Relaxed structures from a DFT study of an adatom of Sn on free-standing monolayer 1T-PtSe2

They can include metastable forms and reference structures, such as a clean host or a free molecule. Learned potentials proposed many of the starting structures, and made any amorphous part.

A slab (Pt25Se50Sn, charge +2), relaxed in r2SCAN+rVV10:
76
Lattice="18.4222 0 0 -9.2111 15.9541 0 0 0 19" pbc="T T F"
Se 9.212 1.045 7.235
Se 7.356 4.247 7.206
Se 11.068 4.248 7.206
Se 5.511 7.456 7.235
Se 9.212 7.462 7.206
Se 12.914 7.456 7.235
Se 5.49 1.037 7.291
Se 12.934 1.038 7.291
Se 0.001 4.235 7.344
Se 3.644 4.236 7.291
Se 14.781 4.236 7.291
Se -1.824 7.445 7.289
Se 1.827 7.445 7.289
Se 0.001 10.637 7.297
Se -3.676 10.652 7.289
Se 3.678 10.652 7.289
Se 7.366 10.683 7.291
Se 11.059 10.684 7.292
Se -5.543 13.838 7.344
Se -1.85 13.814 7.289
Se 1.853 13.814 7.289
Se 5.545 13.838 7.344
Se 1.826 1.054 7.359
Se 16.599 1.054 7.36
Se 9.213 13.848 7.36
Pt 9.212 3.193 8.532
Pt 7.371 6.382 8.532
Pt 11.053 6.382 8.532
Pt 7.374 0.004 8.586
Pt 11.051 0.004 8.586
Pt 5.539 3.198 8.571
Pt 12.886 3.198 8.571
Pt -3.688 6.385 8.586
Pt 0.001 6.385 8.637
Pt 3.69 6.385 8.587
Pt -5.526 9.569 8.587
Pt -1.841 9.574 8.615
Pt 1.843 9.574 8.615
Pt 5.528 9.569 8.586
Pt 9.212 9.561 8.572
Pt -3.681 12.763 8.637
Pt 0.001 12.764 8.615
Pt 3.683 12.763 8.637
Pt 0.001 0.001 8.699
Pt 3.708 0.024 8.673
Pt 14.717 0.024 8.673
Pt 1.874 3.199 8.673
Pt 16.551 3.2 8.673
Pt 7.379 12.734 8.673
Pt 11.046 12.734 8.674
Se 9.212 5.319 9.85
Se 7.388 2.15 9.885
Se 11.037 2.151 9.885
Se 5.556 5.323 9.885
Se 12.869 5.323 9.885
Se -3.701 8.499 9.913
Se 0.001 8.514 9.945
Se 3.703 8.5 9.913
Se 7.381 8.484 9.885
Se 11.044 8.484 9.885
Se -1.837 11.699 9.945
Se 1.84 11.699 9.945
Se 0.001 14.912 9.913
Se 3.74 2.16 9.977
Se 14.685 2.16 9.977
Se -1.866 5.342 9.961
Se 1.868 5.342 9.961
Se 9.212 11.638 9.977
Se -5.518 11.668 9.961
Se 5.52 11.668 9.961
Se -3.651 14.901 9.961
Se 3.653 14.901 9.961
Se 0.002 2.184 10.055
Se -7.319 14.864 10.055
Se 7.322 14.863 10.054
Sn 0.004 0 11.794

A slab (Pt25Se50Sn), relaxed in r2SCAN+rVV10:
76
Lattice="18.4222 0 0 -9.2111 15.9541 0 0 0 19" pbc="T T F"
Se 9.212 13.596 7.369
Se 9.212 1.057 7.53
Se 7.344 4.211 7.53
Se 11.08 4.211 7.53
Se 5.534 7.417 7.466
Se 9.212 7.387 7.455
Se 12.89 7.417 7.466
Se -3.682 10.645 7.493
Se 3.684 10.645 7.494
Se 7.356 10.601 7.454
Se 11.068 10.601 7.454
Se 0.001 10.652 7.511
Se -1.849 13.842 7.52
Se 1.851 13.842 7.52
Se 5.476 1.064 7.595
Se 12.948 1.064 7.595
Se 3.626 4.199 7.619
Se 14.798 4.199 7.618
Se -1.826 7.444 7.552
Se 1.828 7.444 7.552
Se -5.544 13.862 7.555
Se 5.546 13.862 7.555
Se 0.001 4.271 7.727
Se 1.727 1.106 7.836
Se 16.697 1.106 7.836
Pt 7.369 6.359 8.811
Pt 11.056 6.359 8.811
Pt 5.527 9.549 8.793
Pt 9.212 9.527 8.759
Pt 12.897 9.549 8.793
Pt -1.844 9.595 8.838
Pt 1.846 9.595 8.838
Pt 7.37 12.687 8.818
Pt 11.054 12.686 8.818
Pt -3.689 12.766 8.841
Pt 0.001 12.776 8.837
Pt 3.691 12.766 8.841
Pt 7.365 0.002 8.863
Pt 11.059 0.002 8.863
Pt 5.516 3.185 8.913
Pt 9.212 3.178 8.853
Pt 12.908 3.185 8.913
Pt -3.69 6.398 8.853
Pt 0.001 6.439 8.945
Pt 3.692 6.398 8.853
Pt 3.675 0.009 8.959
Pt 14.749 0.009 8.959
Pt 9.212 15.765 9.01
Pt -1.837 3.268 9.098
Pt 1.839 3.268 9.099
Se 7.377 8.491 10.106
Se 11.047 8.491 10.106
Se 9.212 11.615 10.11
Se 7.383 2.125 10.2
Se 11.041 2.126 10.199
Se 5.537 5.343 10.182
Se 9.212 5.316 10.154
Se 12.887 5.343 10.182
Se -3.697 8.53 10.151
Se 3.699 8.53 10.151
Se 0.001 8.592 10.2
Se -5.511 11.651 10.155
Se -1.844 11.714 10.157
Se 1.846 11.714 10.157
Se 5.513 11.651 10.156
Se -3.657 14.868 10.202
Se 0.001 14.894 10.17
Se 3.659 14.868 10.202
Se 3.718 2.128 10.323
Se 14.706 2.128 10.323
Se -1.886 5.467 10.296
Se 1.888 5.467 10.296
Se -7.279 14.733 10.272
Se 7.281 14.734 10.272
Se 0.001 2.93 10.773
Sn 0.001 0.393 11.631

A slab (Pt25Se50Sn, net moment 2 μB), relaxed in r2SCAN+rVV10:
76
Lattice="18.4222 0 0 -9.2111 15.9541 0 0 0 19" pbc="T T F"
Se 5.529 7.426 7.344
Se 9.212 7.404 7.327
Se 12.896 7.425 7.345
Se 7.362 10.585 7.313
Se 11.063 10.582 7.311
Se 9.212 13.739 7.339
Se 9.212 1.056 7.406
Se 7.352 4.225 7.388
Se 11.072 4.225 7.388
Se -1.828 7.445 7.416
Se 1.829 7.445 7.416
Se -3.682 10.653 7.374
Se 0.001 10.652 7.392
Se 3.683 10.653 7.373
Se -1.848 13.841 7.407
Se 1.849 13.841 7.407
Se -5.542 13.879 7.437
Se 5.543 13.878 7.436
Se 5.484 1.057 7.462
Se 12.939 1.058 7.461
Se 3.647 4.209 7.46
Se 14.777 4.21 7.46
Se 1.77 1.094 7.624
Se 16.654 1.093 7.623
Se 0.001 4.258 7.552
Pt 9.212 9.538 8.641
Pt 7.367 0.004 8.743
Pt 11.056 0.004 8.742
Pt 9.212 3.185 8.718
Pt -3.687 6.392 8.72
Pt 3.69 6.393 8.72
Pt 7.37 6.368 8.681
Pt 11.055 6.368 8.681
Pt -1.845 9.59 8.713
Pt 1.847 9.59 8.713
Pt 5.53 9.56 8.669
Pt 12.894 9.56 8.67
Pt 7.382 12.721 8.683
Pt 11.042 12.72 8.682
Pt -3.692 12.772 8.723
Pt 0.001 12.774 8.723
Pt 3.694 12.772 8.722
Pt 3.68 0.022 8.834
Pt 14.743 0.021 8.831
Pt 5.524 3.19 8.767
Pt 12.9 3.19 8.766
Pt 0.001 6.421 8.793
Pt -1.844 3.243 8.905
Pt 1.846 3.243 8.905
Pt 9.211 15.847 8.869
Se 5.539 5.343 10.045
Se 9.212 5.322 10.018
Se 12.886 5.342 10.045
Se -3.7 8.527 10.022
Se 3.702 8.527 10.021
Se 7.376 8.498 9.984
Se 11.048 8.497 9.984
Se 9.212 11.63 9.989
Se -5.538 11.669 10.014
Se -1.848 11.709 10.039
Se 1.85 11.709 10.038
Se 5.539 11.668 10.014
Se 7.381 2.135 10.067
Se 11.043 2.134 10.066
Se -1.878 5.421 10.132
Se 1.881 5.421 10.132
Se 0.001 8.568 10.063
Se -3.661 14.877 10.087
Se 0.001 14.896 10.055
Se 3.663 14.878 10.085
Se 14.709 2.149 10.171
Se 3.715 2.15 10.172
Se -7.302 14.799 10.177
Se 7.303 14.797 10.174
Se 0.002 2.717 10.554
Sn 0.003 0.334 11.689

A slab (Pt25Se50Sn), relaxed in r2SCAN+rVV10:
76
Lattice="18.4222 0 0 -9.2111 15.9541 0 0 0 19" pbc="T T F"
Se 5.566 1.102 7.207
Se 9.213 1.073 7.209
Se 12.857 1.103 7.203
Se 7.368 4.263 7.22
Se 11.056 4.264 7.219
Se 9.213 7.456 7.24
Se -1.85 13.82 7.244
Se 1.856 13.82 7.245
Se 0.004 4.225 7.323
Se 3.675 4.255 7.265
Se 14.749 4.257 7.26
Se -1.83 7.437 7.274
Se 1.836 7.437 7.275
Se 5.524 7.452 7.255
Se 12.901 7.452 7.253
Se -3.683 10.634 7.271
Se 0.003 10.627 7.261
Se 3.689 10.634 7.272
Se 7.386 10.668 7.31
Se 11.04 10.666 7.307
Se -5.55 13.815 7.308
Se 5.558 13.814 7.31
Se 1.789 1.032 7.356
Se 16.64 1.031 7.355
Se 9.213 13.839 7.394
Pt 7.372 0.007 8.549
Pt 11.054 0.007 8.548
Pt 9.213 3.198 8.541
Pt 3.719 0.017 8.581
Pt 14.709 0.018 8.578
Pt 1.859 3.181 8.641
Pt 5.542 3.202 8.564
Pt 12.883 3.202 8.561
Pt 16.568 3.183 8.635
Pt -3.683 6.381 8.586
Pt 0.002 6.373 8.612
Pt 3.688 6.381 8.588
Pt 7.371 6.385 8.566
Pt 11.055 6.385 8.565
Pt -5.524 9.572 8.596
Pt -1.838 9.569 8.591
Pt 1.843 9.57 8.592
Pt 5.529 9.572 8.598
Pt 9.213 9.56 8.61
Pt -3.677 12.761 8.597
Pt 0.003 12.765 8.568
Pt 3.682 12.762 8.598
Pt 7.371 12.739 8.682
Pt 11.058 12.739 8.679
Pt 0.002 0.016 8.755
Se 3.738 2.125 9.918
Se 7.385 2.132 9.873
Se 11.041 2.132 9.871
Se 14.689 2.127 9.914
Se -1.858 5.326 9.932
Se 1.861 5.327 9.935
Se 5.539 5.317 9.9
Se 9.213 5.316 9.879
Se 12.888 5.317 9.897
Se -3.683 8.503 9.911
Se 0.002 8.51 9.921
Se 3.688 8.503 9.913
Se 7.369 8.495 9.919
Se 11.059 8.495 9.918
Se -1.828 11.704 9.907
Se 1.833 11.705 9.907
Se -3.655 14.906 9.894
Se 0.002 14.901 9.875
Se 3.66 14.908 9.892
Se -5.492 11.678 9.952
Se 5.497 11.678 9.954
Se 9.216 11.672 10.004
Se 0 2.187 10.055
Se -7.293 14.835 10.071
Se 7.296 14.835 10.074
Sn 9.215 15.483 11.797

A slab (Pt25Se50Sn), relaxed in r2SCAN+rVV10:
76
Lattice="18.4222 0 0 -9.2111 15.9541 0 0 0 19" pbc="T T F"
Se 3.735 4.272 7.202
Se 7.373 4.251 7.217
Se 11.06 4.252 7.238
Se 1.828 7.442 7.243
Se 5.532 7.443 7.207
Se 9.217 7.445 7.217
Se 7.38 10.586 7.203
Se 3.681 10.651 7.243
Se 5.52 1.056 7.26
Se 9.213 1.059 7.252
Se 12.927 1.064 7.307
Se -0.027 4.24 7.307
Se 14.754 4.228 7.307
Se -1.847 7.447 7.27
Se 12.901 7.448 7.252
Se -0.01 10.643 7.26
Se 11.057 10.647 7.26
Se -3.69 10.65 7.272
Se -5.555 13.844 7.32
Se -1.856 13.826 7.272
Se 1.839 13.832 7.27
Se 5.527 13.859 7.308
Se 1.783 1.033 7.352
Se 16.588 1.06 7.393
Se 9.209 13.895 7.353
Pt 3.688 6.382 8.546
Pt 7.373 6.38 8.539
Pt 5.529 9.571 8.546
Pt 3.682 0.019 8.635
Pt 7.367 0.004 8.584
Pt 11.05 0.003 8.596
Pt 1.871 3.212 8.578
Pt 5.541 3.2 8.56
Pt 9.212 3.192 8.563
Pt 12.882 3.2 8.609
Pt -3.688 6.385 8.596
Pt -0.002 6.39 8.596
Pt 11.053 6.382 8.563
Pt -1.847 9.578 8.59
Pt 1.841 9.574 8.566
Pt 9.211 9.558 8.56
Pt 12.892 9.574 8.584
Pt 7.366 12.729 8.579
Pt -3.694 12.77 8.609
Pt -0.006 12.766 8.59
Pt 3.677 12.763 8.596
Pt 11.036 12.757 8.635
Pt 14.714 0.013 8.68
Pt 16.557 3.207 8.68
Pt -9.2 15.949 8.752
Se 7.37 2.139 9.896
Se 11.037 2.135 9.917
Se 3.707 2.174 9.913
Se 1.867 5.336 9.892
Se 5.535 5.331 9.869
Se 9.206 5.322 9.876
Se 12.882 5.33 9.917
Se -3.693 8.514 9.91
Se 0.007 8.52 9.906
Se 3.691 8.506 9.874
Se 7.363 8.497 9.869
Se 11.045 8.503 9.896
Se -5.53 11.683 9.931
Se -1.844 11.702 9.919
Se 1.837 11.69 9.906
Se 5.524 11.67 9.892
Se 9.182 11.658 9.914
Se -3.671 14.904 9.931
Se -0.007 14.897 9.91
Se 14.711 2.144 10.003
Se -1.848 5.36 9.952
Se 3.647 14.876 9.952
Se -0.012 2.221 10.07
Se -7.32 14.863 10.051
Se 7.283 14.856 10.07
Sn 18.009 0.24 11.798

A slab (Pt25Se50Sn, charge +1, net moment 1 μB), relaxed in r2SCAN+rVV10:
76
Lattice="18.4222 0 0 -9.2111 15.9541 0 0 0 19" pbc="T T F"
Se 9.212 7.424 7.334
Se 5.49 1.059 7.429
Se 9.212 1.056 7.375
Se 12.935 1.059 7.429
Se 7.35 4.233 7.369
Se 11.075 4.233 7.369
Se -1.822 7.441 7.428
Se 1.824 7.442 7.428
Se 5.521 7.435 7.354
Se 12.903 7.434 7.354
Se -3.678 10.644 7.388
Se 0.001 10.641 7.403
Se 3.68 10.644 7.388
Se 7.361 10.64 7.37
Se 11.064 10.64 7.37
Se 9.212 13.696 7.353
Se -5.543 13.849 7.43
Se -1.848 13.828 7.395
Se 1.851 13.828 7.395
Se 5.545 13.849 7.431
Se 3.628 4.214 7.459
Se 14.797 4.214 7.459
Se 1.775 1.096 7.585
Se 16.649 1.096 7.585
Se 0.001 4.25 7.553
Pt 7.371 0.004 8.715
Pt 11.054 0.004 8.715
Pt 5.526 3.191 8.741
Pt 9.212 3.187 8.69
Pt 12.898 3.191 8.742
Pt -3.687 6.39 8.725
Pt 3.689 6.39 8.725
Pt 7.369 6.371 8.676
Pt 11.055 6.371 8.676
Pt 9.212 9.545 8.666
Pt -1.842 9.584 8.729
Pt 1.844 9.584 8.729
Pt 5.527 9.56 8.69
Pt 12.897 9.56 8.69
Pt 7.379 12.714 8.731
Pt 11.045 12.714 8.731
Pt -3.686 12.766 8.727
Pt 0.001 12.771 8.719
Pt 3.688 12.766 8.727
Pt 3.693 0.022 8.792
Pt 14.732 0.022 8.792
Pt 0.001 6.409 8.804
Pt 9.212 15.869 8.826
Pt -1.846 3.227 8.901
Pt 1.848 3.227 8.9
Se 7.386 2.136 10.036
Se 11.038 2.136 10.037
Se 5.546 5.331 10.036
Se 9.212 5.317 10.005
Se 12.878 5.331 10.037
Se -3.701 8.517 10.034
Se 3.703 8.517 10.034
Se 7.379 8.49 9.998
Se 11.045 8.49 9.998
Se 9.212 11.631 10.043
Se -5.518 11.669 10.048
Se -1.843 11.711 10.045
Se 1.845 11.711 10.045
Se 5.521 11.669 10.049
Se 0.001 14.904 10.033
Se 3.732 2.134 10.146
Se 14.693 2.135 10.146
Se -1.882 5.402 10.137
Se 1.884 5.402 10.136
Se 0.001 8.556 10.079
Se -7.286 14.813 10.145
Se 7.288 14.813 10.144
Se -3.657 14.888 10.065
Se 3.659 14.888 10.066
Se 0.001 2.677 10.541
Sn 0.001 0.215 11.666

A slab (Pt25Se50Sn, charge +1, net moment 1 μB), relaxed in r2SCAN+rVV10:
76
Lattice="18.4222 0 0 -9.2111 15.9541 0 0 0 19" pbc="T T F"
Se 9.209 1.048 7.243
Se 7.356 4.243 7.225
Se 11.054 4.244 7.211
Se 14.731 4.25 7.237
Se 5.515 7.446 7.241
Se 9.206 7.445 7.209
Se 12.899 7.444 7.214
Se 11.05 10.628 7.236
Se 5.492 1.044 7.298
Se 12.912 1.045 7.267
Se 16.62 1.038 7.343
Se 0.016 4.236 7.312
Se 3.654 4.229 7.297
Se -1.827 7.44 7.257
Se 1.839 7.443 7.274
Se -3.678 10.647 7.257
Se 0.006 10.637 7.272
Se 3.684 10.646 7.275
Se 7.364 10.655 7.264
Se -5.531 13.844 7.313
Se -1.843 13.82 7.275
Se 1.854 13.817 7.276
Se 5.55 13.837 7.321
Se 9.213 13.87 7.343
Se 1.832 1.054 7.366
Pt 9.21 3.188 8.549
Pt 7.369 6.377 8.547
Pt 11.05 6.376 8.533
Pt 11.053 -0.001 8.582
Pt 14.732 0.016 8.641
Pt 5.536 3.192 8.59
Pt 12.883 3.194 8.56
Pt 16.549 3.203 8.608
Pt 0.001 6.384 8.607
Pt 3.688 6.381 8.588
Pt 14.733 6.38 8.557
Pt -1.841 9.569 8.583
Pt 1.845 9.572 8.597
Pt 5.529 9.567 8.581
Pt 9.211 9.554 8.558
Pt 12.894 9.564 8.557
Pt 7.383 12.744 8.639
Pt 11.052 12.725 8.608
Pt -3.679 12.758 8.608
Pt 0.004 12.76 8.598
Pt 3.69 12.763 8.615
Pt -1.838 15.952 8.59
Pt 3.707 0.013 8.67
Pt 1.868 3.198 8.669
Pt 9.208 15.949 8.715
Se 7.385 2.137 9.901
Se 11.046 2.14 9.888
Se 14.704 2.163 9.933
Se -1.868 5.334 9.914
Se 5.546 5.322 9.899
Se 9.214 5.317 9.863
Se 12.879 5.323 9.872
Se -3.696 8.498 9.885
Se -0.004 8.512 9.919
Se 3.697 8.503 9.908
Se 7.379 8.491 9.885
Se 11.052 8.487 9.871
Se 9.227 11.647 9.932
Se -5.522 11.664 9.915
Se -1.838 11.689 9.919
Se 1.844 11.697 9.927
Se 5.529 11.675 9.935
Se 0.004 14.898 9.91
Se 3.667 14.9 9.936
Se 3.724 2.147 9.985
Se -0.004 2.206 10.043
Se 1.855 5.346 9.95
Se -7.299 14.841 10.044
Se -3.651 14.882 9.952
Se 7.325 14.861 10.041
Sn 0.238 0.135 11.791

A slab (Pt25Se50Sn, charge +1, net moment 1 μB), relaxed in r2SCAN+rVV10:
76
Lattice="18.4222 0 0 -9.2111 15.9541 0 0 0 19" pbc="T T F"
Se 9.213 1.053 7.242
Se 7.369 4.248 7.211
Se 11.066 4.247 7.225
Se 3.692 4.254 7.235
Se 5.524 7.447 7.214
Se 9.216 7.448 7.21
Se 12.906 7.449 7.241
Se 7.373 10.63 7.234
Se 1.806 1.043 7.336
Se 5.511 1.048 7.266
Se 12.93 1.048 7.295
Se -0.015 4.241 7.308
Se 14.768 4.233 7.294
Se -1.839 7.447 7.272
Se 1.828 7.445 7.256
Se -3.684 10.65 7.273
Se -0.006 10.64 7.27
Se 3.678 10.65 7.256
Se 11.059 10.656 7.263
Se -5.551 13.842 7.32
Se -1.854 13.821 7.274
Se 1.843 13.823 7.272
Se 5.531 13.847 7.309
Se 9.211 13.871 7.336
Se 16.59 1.058 7.358
Pt 9.212 3.192 8.549
Pt 7.372 6.38 8.534
Pt 11.053 6.381 8.549
Pt 3.691 0.021 8.638
Pt 7.369 0.003 8.581
Pt 11.049 0.002 8.587
Pt 1.873 3.208 8.604
Pt 5.539 3.198 8.559
Pt 12.887 3.196 8.588
Pt -3.688 6.384 8.587
Pt -0.001 6.387 8.604
Pt 3.69 6.383 8.557
Pt -1.845 9.576 8.595
Pt 1.841 9.573 8.582
Pt 5.528 9.567 8.557
Pt 9.212 9.558 8.558
Pt 12.893 9.571 8.58
Pt 7.37 12.728 8.604
Pt 11.038 12.747 8.636
Pt -3.691 12.767 8.613
Pt -0.004 12.765 8.595
Pt 3.68 12.762 8.605
Pt 14.717 0.016 8.664
Pt 16.556 3.201 8.664
Pt -9.207 15.952 8.705
Se 7.377 2.143 9.887
Se 11.039 2.14 9.899
Se 3.717 2.167 9.931
Se -1.854 5.348 9.947
Se 1.867 5.338 9.912
Se 5.543 5.326 9.871
Se 9.208 5.32 9.864
Se 12.877 5.325 9.899
Se -3.696 8.507 9.906
Se 0.004 8.515 9.916
Se 3.696 8.503 9.884
Se 7.371 8.491 9.871
Se 11.044 8.495 9.886
Se -5.53 11.679 9.933
Se -1.844 11.701 9.924
Se 1.839 11.694 9.916
Se 5.523 11.668 9.912
Se 9.194 11.651 9.93
Se -3.668 14.903 9.935
Se -0.004 14.902 9.907
Se 3.653 14.886 9.947
Se 14.701 2.15 9.981
Se 0.005 2.205 10.033
Se 7.305 14.847 10.034
Se -7.328 14.867 10.037
Sn 18.186 0.141 11.79

A slab (Pt25Se50Sn, charge +2), relaxed in HSE06:
76
Lattice="18.4601 0 0 -9.23 15.9869 0 0 0 19" pbc="T T F"
Se 9.231 1.045 7.247
Se 7.372 4.256 7.215
Se 11.089 4.256 7.215
Se 5.52 7.471 7.247
Se 9.23 7.475 7.215
Se 12.941 7.471 7.247
Se 5.502 1.038 7.3
Se 12.959 1.038 7.301
Se 3.65 4.246 7.3
Se 14.811 4.245 7.301
Se -1.829 7.461 7.303
Se 1.83 7.461 7.303
Se -3.683 10.672 7.303
Se 0 10.658 7.313
Se 3.684 10.673 7.304
Se 7.378 10.704 7.301
Se 11.082 10.704 7.3
Se -1.854 13.841 7.303
Se 1.855 13.841 7.304
Se 1.833 1.058 7.353
Se 16.628 1.058 7.354
Se 0 4.244 7.353
Se -5.554 13.865 7.352
Se 5.555 13.865 7.354
Se 9.23 13.871 7.354
Pt 9.231 3.199 8.521
Pt 7.386 6.394 8.521
Pt 11.075 6.394 8.521
Pt 7.389 0.003 8.577
Pt 11.072 0.002 8.578
Pt 5.55 3.204 8.557
Pt 12.911 3.204 8.558
Pt 0 6.397 8.628
Pt 3.697 6.397 8.578
Pt 14.764 6.397 8.577
Pt -1.845 9.592 8.609
Pt 1.846 9.593 8.609
Pt 5.538 9.588 8.578
Pt 9.23 9.579 8.558
Pt 12.922 9.587 8.577
Pt -3.69 12.789 8.627
Pt 0 12.789 8.609
Pt 3.691 12.789 8.629
Pt 0.001 0 8.666
Pt 3.712 0.023 8.657
Pt 14.749 0.023 8.659
Pt 1.876 3.203 8.658
Pt 16.585 3.203 8.658
Pt 7.395 12.761 8.659
Pt 11.067 12.761 8.658
Se 9.23 5.329 9.816
Se 3.747 2.163 9.936
Se 7.401 2.156 9.851
Se 11.059 2.156 9.851
Se 14.714 2.164 9.937
Se -1.87 5.347 9.927
Se 1.871 5.347 9.927
Se 5.568 5.331 9.851
Se 12.893 5.332 9.851
Se -3.711 8.515 9.882
Se 0 8.529 9.917
Se 3.711 8.515 9.883
Se 7.397 8.5 9.851
Se 11.064 8.5 9.851
Se -5.534 11.693 9.927
Se -1.843 11.722 9.916
Se 1.844 11.722 9.917
Se 5.535 11.693 9.927
Se 9.231 11.661 9.937
Se -3.664 14.934 9.926
Se 0 14.943 9.883
Se 3.665 14.934 9.927
Se 0.001 2.168 10.01
Se -7.351 14.903 10.01
Se 7.354 14.903 10.011
Sn 0.004 0 11.785

A slab (Pt25Se50Sn, net moment 2 μB), relaxed in HSE06:
76
Lattice="18.4601 0 0 -9.23 15.9869 0 0 0 19" pbc="T T F"
Se 9.23 7.414 7.338
Se 7.376 10.6 7.324
Se 11.085 10.595 7.321
Se 9.23 13.749 7.329
Se 9.23 1.054 7.417
Se 7.368 4.23 7.398
Se 11.093 4.23 7.399
Se 5.539 7.438 7.358
Se 12.922 7.438 7.358
Se -1.832 7.458 7.428
Se 1.832 7.458 7.427
Se -3.69 10.671 7.387
Se 0 10.671 7.405
Se 3.69 10.671 7.387
Se -5.552 13.904 7.445
Se -1.851 13.866 7.419
Se 1.852 13.865 7.418
Se 5.552 13.902 7.444
Se 5.496 1.056 7.471
Se 12.963 1.056 7.47
Se 3.655 4.219 7.469
Se 14.806 4.218 7.469
Se 1.782 1.099 7.618
Se 16.679 1.099 7.617
Se 0 4.265 7.559
Pt 9.23 9.55 8.629
Pt 7.381 0 8.732
Pt 11.079 0 8.732
Pt 9.23 3.187 8.707
Pt -3.696 6.402 8.71
Pt 3.696 6.403 8.709
Pt 7.384 6.378 8.67
Pt 11.077 6.377 8.67
Pt -1.849 9.607 8.704
Pt 1.85 9.607 8.704
Pt 5.54 9.576 8.661
Pt 12.92 9.576 8.661
Pt 7.397 12.741 8.665
Pt 11.064 12.74 8.664
Pt -3.701 12.795 8.712
Pt 0 12.797 8.714
Pt 3.701 12.795 8.712
Pt 3.686 0.02 8.817
Pt 14.775 0.019 8.815
Pt 5.535 3.194 8.752
Pt 12.926 3.194 8.753
Pt 0 6.43 8.781
Pt 9.23 15.879 8.831
Pt -1.849 3.248 8.891
Pt 1.85 3.249 8.891
Se 9.231 11.65 9.949
Se 7.395 2.136 10.033
Se 11.066 2.135 10.033
Se 5.549 5.349 10.011
Se 9.23 5.329 9.985
Se 12.911 5.348 10.012
Se -3.706 8.539 9.991
Se 3.707 8.54 9.991
Se 7.39 8.511 9.952
Se 11.07 8.511 9.952
Se 0 8.581 10.032
Se -5.552 11.692 9.98
Se -1.853 11.73 10.007
Se 1.853 11.73 10.007
Se 5.551 11.692 9.981
Se 0 14.923 10.022
Se 3.721 2.152 10.132
Se 14.739 2.151 10.131
Se -1.882 5.426 10.098
Se 1.883 5.426 10.097
Se -7.335 14.838 10.126
Se 7.336 14.835 10.122
Se -3.672 14.905 10.052
Se 3.673 14.905 10.051
Se 0.002 2.733 10.521
Sn 0.008 0.358 11.679

A slab (Pt25Se50Sn, charge -1, net moment 1 μB), relaxed in r2SCAN+rVV10:
76
Lattice="18.4222 0 0 -9.2111 15.9541 0 0 0 19" pbc="T T F"
Se 9.21 13.647 7.339
Se 5.539 7.409 7.44
Se 9.211 7.377 7.431
Se 12.882 7.409 7.439
Se 7.356 10.549 7.384
Se 11.065 10.549 7.384
Se 9.211 1.059 7.533
Se 7.347 4.208 7.522
Se 11.075 4.208 7.522
Se -1.832 7.446 7.52
Se 1.832 7.446 7.521
Se -3.687 10.652 7.461
Se 0 10.661 7.48
Se 3.687 10.652 7.462
Se -5.543 13.886 7.537
Se -1.849 13.852 7.507
Se 1.849 13.852 7.508
Se 5.542 13.886 7.539
Se 5.472 1.064 7.598
Se 12.95 1.064 7.598
Se 3.644 4.197 7.597
Se 14.778 4.197 7.596
Se 0 4.277 7.701
Se 1.724 1.105 7.838
Se 16.697 1.105 7.838
Pt 9.211 9.524 8.723
Pt -3.691 6.398 8.829
Pt 3.691 6.398 8.829
Pt 7.368 6.358 8.796
Pt 11.054 6.358 8.795
Pt 5.528 9.549 8.758
Pt 12.894 9.549 8.757
Pt -1.848 9.599 8.805
Pt 1.847 9.599 8.805
Pt 7.369 12.696 8.759
Pt 11.052 12.696 8.758
Pt -3.695 12.771 8.815
Pt 0 12.778 8.819
Pt 3.695 12.771 8.816
Pt 7.362 0.002 8.862
Pt 11.06 0.002 8.863
Pt 5.515 3.185 8.91
Pt 9.211 3.177 8.853
Pt 12.907 3.185 8.91
Pt 0 6.447 8.914
Pt 3.664 0.01 8.967
Pt 14.758 0.01 8.968
Pt 9.211 15.762 9.032
Pt -1.837 3.28 9.075
Pt 1.836 3.28 9.076
Se 9.211 11.62 10.047
Se 9.211 5.321 10.143
Se -3.697 8.539 10.121
Se 3.696 8.539 10.122
Se 7.372 8.498 10.077
Se 11.05 8.498 10.077
Se -5.53 11.653 10.104
Se -1.849 11.712 10.131
Se 1.848 11.712 10.131
Se 5.529 11.653 10.105
Se 7.378 2.124 10.201
Se 11.044 2.124 10.201
Se 5.529 5.351 10.169
Se 12.892 5.352 10.169
Se 0 8.601 10.166
Se -3.662 14.861 10.196
Se 0 14.887 10.165
Se 3.662 14.861 10.197
Se 3.7 2.14 10.32
Se 14.722 2.141 10.32
Se -1.881 5.48 10.271
Se 1.88 5.48 10.272
Se -7.299 14.724 10.265
Se 7.299 14.725 10.266
Se -0.001 2.934 10.757
Sn -0.001 0.47 11.661
